Computed values

Nb7Ge [Pm-3] by GGA-PBEsol (remark: without LO-TO splitting) -> top zone-centre optical mode 249 cm⁻¹
TiWN2 [Pmm2] by r²SCAN (remark: without LO-TO splitting) -> top zone-centre optical mode 635 cm⁻¹
ScMoFe4 [F-43m] by PET-OMat-S (machine-learned potential) (remark: without LO-TO splitting) -> top zone-centre optical mode 360 cm⁻¹
Ni5In [P-62m], fixed Cu5In cell by SevenNet-0 (machine-learned potential) (remark: without LO-TO splitting) -> top zone-centre optical mode 205 cm⁻¹
MoPt3 [I4/mmm] by HSE06 (remark: without LO-TO splitting) -> top zone-centre optical mode 188 cm⁻¹
Na2CdF6 [Fm-3m] by LDA (remark: without LO-TO splitting) -> top zone-centre optical mode 524 cm⁻¹
NaLiTe [F-43m] by AM05 (remark: without LO-TO splitting) -> top zone-centre optical mode 229 cm⁻¹
SrPbSe2 [R-3m] by r²SCAN (remark: without LO-TO splitting) -> top zone-centre optical mode 148 cm⁻¹
Ga2Al2As3Sb [C2], (001) in-plane biaxial strain of -3%, no out-of-plane cell relaxation by HSE06 (remark: without LO-TO splitting) -> top zone-centre optical mode 387 cm⁻¹
GeSn3S7Se [P3m1] by r2SCAN+rVV10 (remark: without LO-TO splitting) -> top zone-centre optical mode 369 cm⁻¹
P2Te5 [C2/m], fixed As2Te5 cell by LDA (remark: without LO-TO splitting) -> top zone-centre optical mode 258 cm⁻¹
HfNbNi [Ima2] by SevenNet-0 (machine-learned potential) (remark: without LO-TO splitting) -> top zone-centre optical mode 243 cm⁻¹